1. WC-type zirconium monosulfide, -2% biaxial strain parallel to (10-10): HSE06 (remark: without LO-TO splitting) highest optical phonon frequency at Γ 353 cm⁻¹